{"compound": "hexagonal Sm₃FeGaS₇", "space_group": "P6₃", "method": "r²SCAN", "total magnetic moment without the 4f contribution [μB per formula unit]": 0.00}
{"compound": "orthorhombic Sm₃FeO₆", "space_group": "Cmc2₁", "method": "r²SCAN+U", "total magnetic moment without the 4f contribution [μB per formula unit]": 5, "μ₀M (excl. 4f moments) [T]": 0.41}